| Crystal | Symmetry | System | Method | Remark | Result |
|---|---|---|---|---|---|
| Ta3W4Ag | Pm | - | EAM (force field) | - | shear modulus (Hill average) 95.67 GPa; Young's modulus (Hill average) 251.9 GPa; Poisson's ratio (Hill average) 0.317; longitudinal speed of sound in a polycrystal 4.587 km/s; transverse speed of sound in a polycrystal 2.376 km/s; elastic Debye temperature 308.1 K |
| ordered MgS0.5Se0.25Te0.25 | No. 74 | ordering with Imma symmetry, 62% of pairs unlike | PET-OMat-S (machine-learned potential) | - | shear modulus (Hill average) 39.99 GPa; Young's modulus (Hill average) 98.27 GPa; highest zone-centre vibration of the computed cell 337.8 cm⁻¹; energy relative to the Cmmm order -19.67 meV/atom |
| Co7Sn4 | P-6m2 | - | PET-OMat-S (machine-learned potential) | - | shear modulus (Hill average) 43.89 GPa; Young's modulus (Hill average) 118.3 GPa; elastic constant C11 212.0 GPa; elastic constant C12 121.5 GPa; elastic constant C13 65.82 GPa; elastic constant C33 237.3 GPa |
| B2Al2N3P | Pmm2 | - | PET-OMAD-S (machine-learned potential) | doubtful: the cell is unstable against strain in DFT | shear modulus (Hill average) 93.82 GPa; Young's modulus (Hill average) 243.3 GPa |